DFT results

Q: What does PBE+D3 give for α-Ga4GeO8 (+2% biaxial strain parallel to (010)) (remark: doubtful)?
A: The hole effective mass mh* harmonically averaged over directions is 3.079 m0.

Task: estimate the DFT (PBEsol) result for Pb2TeSeO6 (Pm, #6).
Answer: hole effective mass mh* harmonically averaged over directions 1.120 m0

Q: What does DFT (PBE) give for ordered CuGa0.5Al0.5O2 (P-3m1, #164) (remark: doubtful)?
A: The hole effective mass mh* harmonically averaged over directions is 4.126 m0.

Q: What does vdW-DF-cx give for Hf2ZrSiO8 (I-4m2, #119) (+0.75% biaxial strain parallel to (001))?
A: The hole effective mass mh* harmonically averaged over directions is 3.256 m0.